First-principles data

r2SCAN+rVV10 gives Li8Ca2Cu19 (P-3m1) a volume of 14 Å³ per atom.

r2SCAN predicts that LiNi7Mo8O32 (P2) (remark: the magnetic order is undecided) has a net magnetic moment of 0.1 μB per atom.

HSE06 predicts that La3IrO6 (P21/c) has a net magnetic moment of 0.0 μB per atom.

r2SCAN gives the (40-1) surface of Ge3Se4 (C2/m) a surface energy of 0.1 J/m².

r2SCAN predicts that Ca4N2Cl (R-3m) has a theoretical band gap of 0.0 eV.

r2SCAN gives 3R-CuAlO2 a shear modulus of 89 GPa and a Young's modulus of 231 GPa.

r2SCAN gives TbNi3GaB (P6/mmm) a formation energy of -0.6 eV per atom.

r2SCAN+rVV10 gives RbHTe2O6F2 (P1) a volume of 16 Å³ per atom.

r2SCAN+rVV10 gives Li8Ba3Ca3Si4N12 (P2) a density of 3.96 g/cm³, an energy above competing phases of 25 meV/atom and a cohesive energy of 4.54 eV/atom.

LDA predicts that Na3SrNb4O12 (Im-3) has a repulsion by spin fluctuations μₛ of 0.08.

PBE0 predicts that Na2Ge2O3 (I213) has a theoretical band gap of 2.5 eV.

r2SCAN gives Co5Rh6Ge (P-3m1) a net magnetic moment of 1.0 μB per atom.